Simulation summary

revPBE predicts that rutile manganese(IV) oxide has a magnetic moment of 0.00 μB/atom.

PET-OMat-S (machine-learned potential) gives Hf6ZrN7 (C2/m) (+0.8% biaxial strain in the (001) plane) an energy relative to the unstrained cell of 2.149 meV/atom and a mean in-plane stress, positive in tension of 3.670 GPa.

PBE predicts that n = 2 Ruddlesden–Popper Sr3Ti2O7 ((001) plane strained biaxially by -1%) has an electron effective mass of 0.61 m_e.

PBE predicts that Ni3Cu2Al5 intermetallic (P4/mmm, tetragonal) (+3% uniaxial strain parallel to [110]) (remark: doubtful: the k-mesh, or the interpolation on it, may be too coarse) has a density of states within about 0.2 eV of the Fermi level of 0.269 states/eV per atom.

GFN1-xTB (tight binding) predicts that BAl3P2As2 (P3m1, trigonal) (remark: without LO-TO splitting) has a highest zone-center phonon of 607 cm-1.

When unstrained Mg2SiO4 (forsterite, Pnma) is measured, the band gap is 8.7 eV (300 K, normal-incidence specular reflectance). HSE06+D3(BJ) gives Mg2SiO4 (P-3m1) (+3% biaxial strain in the (10-10) plane, other dimensions held) a calculated smallest direct gap of 6.104 eV.

PBE predicts that a two-dimensional structure of ordered Mg0.5Zn0.5Cl2 has an ionization potential of 7.95 eV.

SevenNet-l3i5 (machine-learned potential) gives Mn3Co2Ni intermetallic (P4/mmm, tetragonal) a bulk modulus of 79 GPa.